Computed values

At the r2SCAN with HSE06 band edges level, an Au atom occupying a Zr lattice site in ordered Hf$_{0.5}$Zr$_{0.5}$O$_2$ [P$\bar{1}$, #2] (ordered alloy) (remark: spin-orbit coupling matters here, and is left out; less sure for a partly filled d or f shell; the host's gap may be too narrow) shows a trap level E$_t$ − E$_v$ (+1/-1) of 1.48 eV, a trap depth E$_c$ − E$_t$ (+1/-1) of 3.90 eV, a trap level E$_t$ − E$_v$ (-1/-2) of 3.29 eV, a trap depth E$_c$ − E$_t$ (-1/-2) of 2.08 eV, a trap level E$_t$ − E$_v$ (-2/-3) of 3.77 eV and a trap depth E$_c$ − E$_t$ (-2/-3) of 1.61 eV.
At the r2SCAN with HSE06 band edges + a hydrogenic model with r2SCAN's band mass level, a Hf atom occupying a Ga lattice site in GaN (remark: spin-orbit coupling matters here, and is left out; less sure for a partly filled d or f shell; the host's gap may be too narrow; this method missed its lab check) shows a trap level E$_t$ − E$_v$ (+1/0) of 3.19 eV and a trap depth E$_c$ − E$_t$ (+1/0) of 0.03 eV.